Simulation summary

We ran HSE06 on r2SCAN geometries on an O atom (bonded to 2 In and 1 Ga; 3.23 Å from the defect) at interstitial H (charge -1; as a hydroxyl; nearest metals Ga at 2.4 Å, Zn at 2.6 Å, In at 2.8 Å, In at 2.9 Å and Ga at 3.2 Å) in amorphous In-Ga-Zn oxide (In:Ga:Zn = 1:4:1) (remark: such values missed their lab check; a learned potential made the glass; metals trap two of the electrons, and in HSE06 such forms are almost never as stable as charge +1) and found that its C_Q(¹⁷O) is 5.31 MHz.

We ran r2SCAN-D4/SMD//B3LYP-D4 on the aqueous cleavage of the Si-O bond of SiF3-OSi(OH)3 (a cluster model of SiO2) by OH⁻ with N(CH3)4⁺ (3 further explicit waters, etchant at 1 mol/L, its parts already together, associative path) (remark: this method missed its lab check; the change with temperature is unreliable) and found that its log10 k (Eyring, per bond, k in s⁻¹, 80 °C, 1 M preassociated etchant) is 3.9.